Computed values

Ca1 O12 Sr3 Ti4 (space group C2) by HSE06 → calculated band-gap energy 3.68 eV
Hf1 Mg1 O3 (space group R3c) by HSE06 → calculated band-gap energy 6.97 eV
stannite Cu2ZnSiTe4 by r²SCAN → calculated band-gap energy 0.49 eV [experimental value: band gap 1.47 eV (stannite, 300 K, direct)]
Mg2 P4 Si1 Sn1 (space group I-4) by HSE06 → calculated band-gap energy 2.33 eV